Computed values

rev-vdW-DF2 run on bare AlN(10-10), ordered monolayer of the thiol C2H6S (R-SH → RS* + H*, R = ethyl, H* on a surface anion), 2.59 molecules per nm², 2 per cell (remark: this kind of calculation missed its lab check) finished: z_max(molecules) − z_max(uncoated surface), excluding H atoms = 3.8 angstrom
transition-state theory on PBEsol with r²SCAN+rVV10's prefactor run on a single Ti adatom at an A step (with a square microfacet) of Re(0001) (remark: the same calculation in r2SCAN+rVV10 missed its lab check on barriers) finished: hopping rate per path along the step edge, at its foot, at 25 °C = 3.3e+06 s⁻¹, hopping rate per path along the step edge, at its foot, at 100 °C = 5.8e+07 s⁻¹, hopping rate per path along the step edge, at its foot, at 250 °C = 1.5e+09 s⁻¹, hopping rate per path along the step edge, at its foot, at 400 °C = 9.4e+09 s⁻¹
r²SCAN+rVV10 run on Si(100)-(2×1), with one H on each dimer atom, band of the bend of CH bonded to two C (mixed with the C-C stretch of CH bonded to two C; the 2nd highest in wavenumber of 9 such; one mode per cell) at the reacting site after the step Si-H* + SiPh(OMe)3 → Si-SiPh(OMe)2* + MeOH, 1.2 nm² cell (remark: not checked against measurements; the product may have lower forms) finished: surface-normal component of the infrared intensity per cell = 0.7 km/mol
rev-vdW-DF2 run on bond cleavage in HCHO* yielding HCO* and H* on the (111) facet of Ir after preadsorption of 1.9 C5H4Et per nm², slab area 1.61 × 10⁻¹⁴ cm² per cell (remark: this method missed its lab check on clean surfaces' barriers; any barrier to entering the layer is left out; the saddle is mainly another motion than the bond's breaking) finished: transition-state energy relative to the gas-phase reactant = -0.88 eV
r²SCAN+rVV10 run on (10-14) MnCl2, top Mn atom (originally bonded to 5 Cl) carrying 1 SCH3 (the surface has 1 Cl fewer), periodic surface cell, 1.58 nm² in area finished: atoms-in-molecules (AIM) Bader charge of Mn = 1.38 e, total Bader charge of the ligands = -0.57 e, Δz of the Mn atom (positive outward) = -0.01 angstrom, shortest Mn–surface bond length = 2.39 angstrom, remaining surface coordination of the Mn atom, ligands excluded = 4
HSE06 run on hafnon (hafnium silicate), P_Si-V_Si complex, charge 0, spin 1/2, about C1 symmetry, nucleus: Si with 4 O at 1.62 to 1.63 Å, 2.9 Å from the atom with the most spin finished: Voronoi spin population of the atom = 0.000 electrons
ωB97M-V//ωB97X-D3(BJ) run on the gas-phase protolysis Ga(C2H5)2(OH) + H2O → Ga(C2H5)(OH)2 + C2H6 (remark: this method missed its lab check on activation energies) finished: activation enthalpy at 298 K relative to the separated reactants on the singlet surface = 51.3 kJ mol⁻¹
rev-vdW-DF2 with HSE06 band edges run on rhombohedral Bi2Te3 (space group R-3m), Sn on Bi's site, with the pure elements as reservoirs (remark: not checked against measurements) finished: defect formation energy at mid-gap = 0.04 eV, preferred defect charge q with the electron chemical potential at mid-gap = -1 e